formula & space group & case & method & remark & electron affinity [eV] \\
\hline
trigonal Na2ThAs2 & P-3m1 & (10-11) slab, 13.7 Å thick & r2SCAN meta-GGA & - & 4.2 \\
orthorhombic GaAlS3 & Pnma & (010) slab, 3.6 Å thick & vdW-DF2 & - & 4.3 \\
Pt3TeS4Se & - & Se_{S} (q = 0) center (site 2 of 2) in a sheet, 36 atoms per supercell & GGA-PBEsol & doubtful & 4.0 \\
CuCd2InSe4 & Cm & (010) surface, 6.3 Å film & GGA-PBEsol & - & 4.4 \\
monoclinic K2HOBr & P21/m & (100) slab, 19.0 Å thick & DFT-LDA & - & 1.5 \\
tetragonal CsRbBr2F2 & I4mm & (100) slab, 6.2 Å thick & r2SCAN meta-GGA & - & 3.6 \\
monoclinic BaSF & C2/m & (100) slab, 8.8 Å thick & HSE06 hybrid DFT & - & 1.0 \\
Sn2HgS3 & I4/mmm & (110) surface, 11.5 Å film & r2SCAN-L & - & 3.8 \\
Pb4CdS5 & I4 & (110) surface, 12.9 Å film & TM & - & 3.0 \\
NaIn2I3 & Immm & (001) surface, 21.5 Å film & TM & - & 3.3 \\
monoclinic RhAsTe & P21/c & (010) slab, 12.3 Å thick & v2-sregTM & - & 4.8 \\
tetragonal Pb4CdS3Se2 & I4mm & (100) slab, 4.2 Å thick & TASK & - & 2.4 \\
rhombohedral Ti2Fe3Sb2 & R3m & (11-20) slab, 10.4 Å thick & GGA-PBEsol & - & 4.1 \\
CdHg4S2Se3 & Imm2 & (100) surface, 8.5 Å film & r2SCAN meta-GGA & - & 4.7 \\
Cd4HgTe5 & I-4m2 & (100) surface, 9.2 Å film & BEEF-vdW & - & 4.3 \\
rhombohedral hafnium diselenide & R-3m & two-dimensional (2D) nanosheet, 1 layer thick & SCAN+rVV10 & - & 5.0 \\